Within r2SCAN+rVV10, TlCe₂Se₆ (space group Immm, #71) is found to have an average Bader volume per Tl atom of 30.9 Å³, an average Bader volume per Ce atom of 19.4 Å³ and an average Bader volume per Se atom of 30.7 Å³. NiPd₄Au (space group Pmmm, #47) was studied in r2SCAN, where its average Bader volume per Ni atom equals 11.4 Å³, its average Bader volume per Pd atom equals 15.2 Å³ and its average Bader volume per Au atom equals 17.1 Å³.